DFT results

r²SCAN gives MnHf2N4 [Fd-3m, cubic] a shear modulus of 82 GPa and a Young's modulus of 214 GPa. r²SCAN predicts that the (012) face of BiScO4 [Pca21, orthorhombic] has a semilocal ionisation energy of 7.45 eV and a semilocal electron affinity of 5.92 eV. vdW-DF3-opt2 gives the (0001) face of AlTi2S6 [P-31m, trigonal] a work function of 6.62 eV. r²SCAN gives Zr2GeSeS4 [P21/m] a formation energy of -1.39 eV/atom. HSE06 predicts that BiCuMg2W4O16 [P2/c, monoclinic] has a volume of 12.1 Å³/atom. r²SCANh gives Y7As3Se6 [P-31m, trigonal] a computed band gap of 1.14 eV. r²SCAN predicts that the (10-12) face of Mg2CdS3 [P-3m1, trigonal] has a surface energy of 0.46 J/m2. r²SCAN gives ZnScZr2N2 [P63/mmc, hexagonal] a computed band gap of 0.00 eV. r²SCAN+U predicts that Y5W4Mo2O26 [P-1, triclinic] has a shear modulus of 32 GPa and a Young's modulus of 81 GPa. r²SCAN+U gives PbCu6MnW8O32 [P1, triclinic] a volume of 11.6 Å³/atom. r²SCAN+rVV10 gives LiInHfS4 [P4122] a net magnetic moment of 0.00 μB/atom. r²SCAN gives the (110) face of Os4ZnGa6Si [P2, monoclinic] (remark: may be polar) a surface energy of 1.75 J/m2. r²SCAN predicts that Sc5Ir3 [P4/ncc] has a shear modulus of 30 GPa and a Young's modulus of 83 GPa. r²SCAN predicts that a neutral O monovacancy in Tl7Ru8O28 [R-3m, rhombohedral] has a change of the net moment by a vacancy of 0.08 μB. the study of a magnetic slab (r²SCAN) predicts that full-Heusler Co2MnSi has a rise of the most magnetic element's moment at the face of 0.53 μB. r²SCAN0 gives CsAg7Bi8F32 [Immm, orthorhombic] a computed band gap of 4.84 eV. a learned potential, on a structure that the potential relaxed and DFT didn't gives Zr13N15 [C2/m, monoclinic] a volume by a learned potential, on a structure that it relaxed and DFT didn't of 12.79 Å³ per atom, a formation energy by a learned potential, on a structure that it relaxed and DFT didn't of -1.753 eV per atom and an energy above rivals by a learned potential, on a structure that it relaxed and DFT didn't of 51 meV per atom. r²SCAN+rVV10 predicts that the (10-1) face of BaHf2SnS6 [P21/m, monoclinic] has a surface energy of 0.50 J/m2. r²SCAN+rVV10, against HSE06's band edges predicts that In at the Sn position in HfSnO3 [P21/c, monoclinic] has a dopant acceptor level above the valence-band top of 0.76 eV and a defect's deepest level, from the nearer band edge of 0.76 eV. r²SCAN gives orthorhombic Y2Mo3O12 [Pbcn, orthorhombic] a net magnetic moment of 0.00 μB/atom. r²SCAN predicts that ScAu2Al [P63/mmc, hexagonal] has a net magnetic moment of 0.00 μB/atom. r²SCAN+rVV10 gives the (001) face of SiC2H3F3 [Pma2, orthorhombic] a surface energy of 0.10 J/m2. r²SCAN predicts that the (100) surface of Mg3ZnO4 [I4/mmm] has an ionization energy of 4.82 eV. DD-r²SCANH with spin-orbit coupling gives Sr3Ga3Ge2SbO14 [P321, trigonal] a computed band gap of 6.70 eV.